Q: What does optPBE-vdW give for v_O^0 (site 5 of 8) in Sn5Cd4GeO16 (P-1) (26-atom cell, from the pure elements) (remark: doubtful: it includes the strain energy of another functional's geometry)?
A: The defect formation energy is 2.70 eV.